Simulation summary

Calculations on CO adsorbed on Mo(110) (supercell area of 1.12 nm²) with RPBE//rev-vdW-DF2 (remark: a forced packing, past saturation; lies above a mixture of thinner and denser layers in rev-vdW-DF2) yield a mean adsorption energy per adsorbate (negative if bound) (15.2 per nm²) of -0.74 eV.
With r2SCAN+rVV10//rev-vdW-DF2, we obtain for N(CH$_3$)$_3$ adsorbed on Ru(0001) (supercell area of 1.02 nm²) (remark: at best metastable in rev-vdW-DF2) a mean adsorption energy per adsorbate (negative if bound) (3.9 per nm²) of -0.89 eV.